Simulation summary

1. a Σ9(221) grain boundary in Cu with C in hole 2 and C in hole 3 and C for its roomy atom: r2SCAN (VASP, on a learned potential's structure, coarse mesh) average segregation energy per defect -1.01 eV, grain boundary formation energy -1.68 J m-2
2. a Σ9(114) grain boundary in Mo with O in hole 2: PET-MAD (a learned potential) average segregation energy per defect -2.06 eV, grain boundary formation energy 0.28 J m-2, excess volume per unit area 0.436 Å